Ag₂In₃ (space group #12) by SevenNet-l3i5 (machine-learned potential) (remark: doubtful: it relaxed to a cell whose proportions differ from the given one's by over 8%) => energy of formation -0.01 eV/atom
SrYCuSTe₂ (space group #63) by rSCAN (remark: doubtful: it includes the strain energy of another functional's geometry) => energy of formation -1.58 eV/atom
Ru₄CoAl₅ (space group #123) by MACE-MPA-0 (machine-learned potential) => energy of formation -0.65 eV/atom
zinc tellurite (space group #62) by HSE => energy of formation -1.13 eV/atom; vs experiment: ZnTeO3 (amorphous): formation enthalpy -689.6 kJ/mol
Li₄Ba₂SrCaBi₄ (space group #12) by r²SCAN => energy of formation -1.01 eV/atom
Y₄LuP₅ (space group #87) by GGA-PBEsol => energy of formation -1.68 eV/atom
Hf₃S₂Se₂Te₂ (space group #5) by LDA (remark: doubtful: it includes the strain energy of another functional's geometry) => energy of formation -1.26 eV/atom
RhCo₂Ni (space group #139) by vdW-DF2 (remark: doubtful: it includes the strain energy of another functional's geometry) => energy of formation 0.08 eV/atom
TiTaMo₄ (space group #65) by HSE (remark: doubtful: it includes the strain energy of another functional's geometry) => energy of formation -0.17 eV/atom
Ga₂TeSe (space group #12), sheet, 1-layer slab by rVV10 => energy of formation -0.36 eV/atom
W₂MoSe₂S₂Te₂ (space group #8) by LDA (remark: doubtful: it includes the strain energy of another functional's geometry) => energy of formation -0.60 eV/atom
lithium platinate (space group #12) by OFR2 (remark: doubtful: it includes the strain energy of another functional's geometry) => energy of formation -1.42 eV/atom
HfTaSi (space group P4/nmm) by PET-MAD-S 1.6 (machine-learned potential) => energy of formation -0.69 eV/atom
TbNi₂P₂ (space group #139) by SevenNet-0 (machine-learned potential) => energy of formation -1.03 eV/atom
Ba2MgBi2 (space group Cmc21) by HSE => energy of formation -0.99 eV/atom
Sc₂RuCo (space group #123) by GGA-PBEsol => energy of formation -0.44 eV/atom